First-principles data

NbPtCu₄ [F-43m, cubic] was studied in HSE06, where its density of states within about 0.4 eV of the Fermi level equals 0.343 states/eV per atom.
The (100) surface of Y4SiGeS2 [I-4m2] (14.1 Å film) was studied in r2SCAN+SOC, where its density of states within about 0.2 eV of the Fermi level equals 0.179 states/eV per atom.
Within r²SCAN, a (11-20) film of SrAl₂H₂ (with a thickness of about 14 Å) is found to have a work function of 3.83 eV.
Within HISS, Mo₄S₅Se₂Te [Pm, monoclinic] is found to have a calculated smallest direct gap of 2.058 eV and a hole mass (harmonic mean over directions) of 0.829 m_e.
Within HSE06, neutral antisite Ni on the Ir sublattice in CaIrNi [C2/m, monoclinic] (36-atom supercell, referenced to the pure elements) (remark: doubtful: it includes the strain energy of another functional's geometry) is found to have a formation energy of 0.74 eV.
Within HSE06, LaSeO₃F(001) [P2₁/m, monoclinic] (20.1 Å thick) is found to have a mean distance to the nearest neighbour of 1.903 Å, a distance between the film's outermost nuclei of 19.09 Å and a shortest distance between two atoms of 1.668 Å.
Within HSE06, a neutral V-on-Si antisite (site 6 of 6) in V2Co3NiSi6 [R3m] (36-atom cell) is found to have a density of states within about 0.4 eV of the Fermi level of 0.336 states/eV per atom.
Y3Mn4Sn4 [Immm] was studied in r²SCAN, where its formation energy equals -0.49 eV per atom.
Within HISS, Ni₅Al(10-10) [P-62m, hexagonal] (14.9 Å thick) (remark: doubtful: it includes the strain energy of another functional's geometry) is found to have a surface energy of 0.86 J/m².
Ti replacing vanadium (site 2 of 2) in HfV₂MoO₁₀ [Pmn2₁, orthorhombic] (1/4 substitution) was studied in r²SCAN, where its lattice constant a equals 5.615 Å, its lattice constant b equals 12.03 Å, its lattice constant c equals 7.078 Å, its mean distance from the doped site to its 4 nearest neighbours equals 1.798 Å and its change in volume per atom equals 1.761 %.
Neutral antisite Te on the Se sublattice (site 1 of 3) in Hf₃S₂Se₃Te [Cm, monoclinic] (27-atom supercell) was studied in r2SCAN+D3(BJ), where its mean outward shift of the defect site's first shell of neighbours equals 0.031 Å and its largest shift of a host atom equals 0.035 Å.
In₃GaAl₂P₆ [Cm, monoclinic] was studied in r²SCAN, where its volume equals 22.9 Å³ per atom.
Cd replacing Ga (site 1 of 3) in In₂Ga₅Sb₇ [I-4m2, tetragonal] (1/10 substitution) was studied in PET-MAD-S 1.6 (machine-learned potential), where its substitution energy equals 0.45 eV.
CuCd₂AlS₄ [I-4, tetragonal] was studied in PET-MAD-S 1.6 (machine-learned potential), where its bulk modulus equals 70 GPa.
Within r²SCAN, a neutral vacancy on the W sublattice (next to 3 Ti and 11 W) in TiW₆ [R-3m, rhombohedral] (28-atom supercell) is found to have a largest shift of a host atom of 0.053 Å.
Nb₄V₂C₃(10-10) [P31m, trigonal] (4.6 Å thick) was studied in HSE06, where its calculated band gap equals 0.00 eV.